Simulation summary

r²SCAN run on La3Mg2Ga9 [Immm] finished: 4p orbital population per Ga atom (occupied states) = 2.2, centre of gravity of the occupied Ga 4p states with respect to the Fermi energy = -3.05 eV
r2SCAN+rVV10 run on La2PdAgSb4 [P-4m2, no. 115] finished: wavelength at the reflectance minimum = 670 nm, reflectivity at the dip wavelength = 40 %
r²SCAN run on BiP2O7 [P21, no. 4] finished: average QTAIM atomic volume of Bi = 15.6 Å3, average QTAIM atomic volume of P = 2.9 Å3, average QTAIM atomic volume of O = 17.1 Å3
r²SCAN run on BaCu2Ga3 [Cmcm, no. 63] finished: energy width ΔE of the hyperbolic window = 0.00 eV, mean ε2 over 800–2500 nm (interband only, no Drude term) = 31
r²SCAN run on YFe5 [F-43m, no. 216] finished: net magnetic moment μ = 2.04 μB/atom
r2SCAN+rVV10 run on SrPaUS6 [P-31c, no. 163] finished: 6d orbital population per Pa atom (occupied states) = 2.7, 5f orbital population per Pa atom (occupied states) = 1.6, mean energy of the filled protactinium 5f states measured from the valence band edge = -1.44 eV, 6d orbital population per U atom (occupied states) = 2.6, 5f orbital population per U atom (occupied states) = 2.8, mean energy of the filled uranium 5f states measured from the valence band edge = -0.91 eV
r²SCAN run on Sc6Sn2As [P-62m, no. 189] finished: density of states at the Fermi level with spin-orbit coupling = 0.86 per eV per atom
r²SCAN run on YPt3Zn2 [P6/mmm] finished: absorptive part of the interband relative permittivity at 3 eV = 7.2, absorptive part of the interband relative permittivity at 5 eV = 6.5